transition-state theory on ωB97M-V//r2SCAN+rVV10 run on otherwise clean GaAs(001)-β2(2×4), reaction SH* → S* + H* (decomposition of an adsorbed fragment; the group's H moves to a surface As atom that is three or more bonds from its site, and its S atom bonds to a surface Ga atom that is two bonds from its site) at a threefold atom at the trench's edge and the dimer atom that it bears (Ga-SH and As-H), 2.55 nm² cell (remark: r2SCAN+rVV10 missed its lab check on barriers) finished: log10 k (k in s⁻¹) at 400 °C = 2.8, log10 k (k in s⁻¹) at 550 °C = 4.4, log10 k (k in s⁻¹) at 700 °C = 5.5
HSE06 ΔSCF on r2SCAN geometries run on zinc-blende GeSi, Pd(Si) defect, an ordered alloy, charge -2, atom: Ge with 3 Si at 2.35 to 2.40 Å and 1 Pd at 2.39 Å, 2.4 Å from the defect (remark: such values missed their lab check; the ground state's spin is unsure; one k-point can split like atoms by about 0.3 eV) finished: Ge 2p binding energy shift with respect to the pristine bulk = -1.28 eV
r2SCAN+rVV10 run on short-circuited metal-insulator-metal stack of hexagonal wurtzite Al₀.₆₇Sc₀.₃₃N(0001) with IrO₂-terminated SrIrO₃(001) on both sides, 8 cation planes thick, ordered alloy with zigzag chains of the rarer cation, cubic perovskite SrIrO3 strained to fit the film, single domain, polarity named as it started, planes counted from the interface that the polarization points away from (remark: not checked against measurements; the electrode is strained by up to 5.1%; the film didn't stay uniform, so its phase and any polarization are only the starting ones; an electrode reconstructed; an interface reacted) finished: layer-averaged cation Bader charge (cation layer 7) = 2.23 e, layer-averaged cation Bader charge (cation layer 8) = 2.24 e
PBEsol run on Ru in P6₃/mmc, no. 194, random distribution of I on the Ru sublattice, c = 3.1/100 per lattice site finished: typical I–I NN distance = 3.82 Å, typical dNN(I→Ru) = 2.67 Å, typical Ru–Ru NN distance = 2.60 Å
r2SCAN + transition-state theory with a kT/h prefactor run on near-interface arsenic dangling bond (backed by two gallium atoms and one aluminum atom) in a stack of Al₂O₃ on arsenic-terminated GaAs(001), 1.0 Å into the GaAs from interface 2, the lower As-terminated (001) face of GaAs against Al2O3, total charge 0, reaction: As-H → bare As + H on a nearby anion (remark: one path at one site in one model; not checked against measurements) finished: lg(kf/s⁻¹), ZPE-corrected, at 125 °C = -9.4, lg(kf/s⁻¹), ZPE-corrected, at 400 °C = 0.0, log10 of the ZPE-corrected reverse rate constant in s⁻¹ at 125 °C = 9.0, log10 of the ZPE-corrected reverse rate constant in s⁻¹ at 400 °C = 10.8
DD-PBE0 on HSE06 geometries run on α-Al₂O₃ in R3̄c, no. 167, Cl(O)–Y(Al) center, charge +2, spin 1/2, about C1 symmetry, nucleus: Al with 5 O at 1.78 to 2.02 Å, 2.37 Å from the atom with the most spin (remark: the isotropic part lacks core polarization) finished: isotropic component of the aluminum-27 hyperfine interaction = -16.3 MHz, ²⁷Al anisotropic hyperfine constant b (A∥ = a + 2b) = 0.38 MHz
rev-vdW-DF2 run on the reaction OH* → H* + O* on Ir(211) precovered with 9.1 O per nm², 1.09 nm² cell (remark: not checked against measurements; the layer rearranges into a higher form than its reference, and a lower one may exist; the layer rearranges into a lower form than its reference; the layer has a lower arrangement that the search missed; the search may have missed a lower arrangement of the layer) finished: reaction energy for separately adsorbed reactants and products = 0.68 eV
PBE0-D3(BJ)//ωB97X-D3(BJ) run on product complex of the gas-phase ligand exchange Pt(acac)2 + Al(CH3)2Cl → Pt(acac)Cl + Al(acac)(CH3)2, singlet; acac: acetylacetonate (remark: not checked against measurements) finished: enthalpy minus the summed enthalpies of the isolated reactants, all at 298 K = -139.0 kJ/mol